Simulation summary

Compound  System  Method  Remark  Ru-C distance (center to ligand) [Å]  Ru-N distance (center to ligand) [Å]  C-Ru-C angle [degrees]  Smallest C-Ru-N angle [degrees]  Largest C-Ru-N angle [degrees]  N-Ru-N angle [degrees]
gaseous Ru(CO)2(tBu-dad)  name: dicarbonyl(1,4-di-tert-butyl-1,4-diazabutadiene)ruthenium  ωB97X-D3(BJ)  a ground state's spin is unsure  1.876  2.116  85  98  177  79